Computed values

Ir2Zn2Al [I4/mmm] by r²SCAN → total magnetic moment per atom 0.00 μB/atom
monoclinic MnNi [P2$_1$/m, No. 11] by r²SCAN → total magnetic moment per atom 0.00 μB/atom
DyHoErYO6 [Ibca] by r²SCAN (remark: 4f moments left out) → total magnetic moment per atom 0.00 μB/atom
tetragonal Cu$_2$BeSnS$_4$ [I$\bar{4}$, No. 82] by r²SCAN → total magnetic moment per atom 0.00 μB/atom
tetragonal TlInTe2 [I4/mcm] by HSE06 → total magnetic moment per atom 0.00 μB/atom
BaPr2Lu2O7 [P21] by r²SCAN (remark: 4f moments left out) → total magnetic moment per atom 0.00 μB/atom
monoclinic ordered Li$_2$Cd$_{0.5}$Zn$_{0.5}$In$_2$Se$_2$S$_3$ [P2$_1$/m, No. 11] by r²SCAN+rVV10 → total magnetic moment per atom 0.00 μB/atom
rhombohedral lanthanum oxide [R$\bar{3}$c, No. 167] by r²SCAN → total magnetic moment per atom 0.00 μB/atom
tetragonal BiCu$_{15}$MgZn$_8$Ge$_7$S$_{32}$ [P$\bar{4}$, No. 81] by r²SCAN → total magnetic moment per atom 0.00 μB/atom
monoclinic Ca$_2$HgO$_2$(O$_2$) [C2/m, No. 12] by r²SCAN → total magnetic moment per atom 0.00 μB/atom
trigonal Al$_2$TeO$_6$ [P$\bar{3}$1m, No. 162] by r²SCAN → total magnetic moment per atom 0.00 μB/atom
orthorhombic Sr$_3$RhZn$_2$ [Pnma, No. 62] by r²SCAN+rVV10 → total magnetic moment per atom 0.00 μB/atom